DFT results

Compound; Space group; Case; Functional; Remark; Result
Ba₂ZnSeO₆; Fm-3m; +2.4% uniaxial strain along [001]; SevenNet-0 (machine-learned potential); -; mean atomic volume 13.3 A^3/atom
Nb₅Cr; Cmmm; -; LAK; -; density of electronic states g(E) within roughly 0.2 eV on either side of the Fermi level 1.195 states/eV per atom
Pt₄Cu₃Al; I4/mmm; -; HSE12s; -; density of electronic states g(E) within roughly 0.2 eV on either side of the Fermi level 0.268 states/eV per atom
ordered Sr₀.₅Ca₁.₅ZnNAs; Pm; -; HSE; -; "calculated smallest valence-to-conduction band gap at the same k-point 1.619 eV; median optical excitation energy 4.913 eV"
Cu3In2Bi; Amm2; -; vdW-DF-C09; -; mean atomic volume 19.2 A^3/atom
Fe₄CoNi₃; P4mm; -; MACE-MPA-0 (machine-learned potential); -; formation energy per atom 0.00 eV per atom
NiIr5; Cmmm; +2% biaxial strain in the (001) plane, other dimensions held; LDA; -; calculated energy gap 0.00 eV
Y₂OsNiGe₄; Amm2; -; HISS; -; calculated energy gap 0.00 eV
Pu₂Rh₂In; P4/mbm; +2.4% uniaxial strain along [100]; LDA; -; magnetic moment 1.91 μ_B/atom
C10H6In2F4N4; C2/m; -; SCAN0; -; calculated energy gap 5.35 eV
Mn₂FeNi₆; C2/m; -; GGA-PBEsol; -; mean atomic volume 10.7 A^3/atom
Nb4Mn; I4/m; -; PET-OMat-S (machine-learned potential); -; "elastic stiffness coefficient c44 15.78 GPa; Poisson's ratio (Voigt–Reuss–Hill average) 0.425; polycrystalline P-wave velocity 5.069 km/s; isotropic aggregate VS 1.827 km/s; Debye temperature ΘD from the average sound velocity 240.8 K"
Mn₈Sn; I4/mmm; +1% uniaxial strain along [001]; LDA; -; calculated energy gap 0.00 eV
Cd₆S₂SeTe₃; P3m1; +2% uniaxial strain along [0001], other dimensions held; HSE; -; calculated energy gap 0.87 eV
MgCdCo2Ni2In2; P-4m2; at 4 GPa; GGA-PBEsol; -; magnetic moment 0.10 μ_B/atom
ordered In₀.₅Ga₀.₅S₀.₂₅Te₀.₇₅; P3m1; -; vdW-DF-cx; doubtful: it includes the strain energy of another functional's geometry; formation energy per atom -0.37 eV per atom